Computed values

Within r2SCAN+D3(BJ), a two-dimensional (2D) nanosheet of InSb2Se (two layers, parallel, Sb over Sb) is found to have an average DOS within approximately ±0.2 eV of the Fermi level of 0.356 states/eV per atom and a binding energy per unit area between the two layers of 0.504 J/m².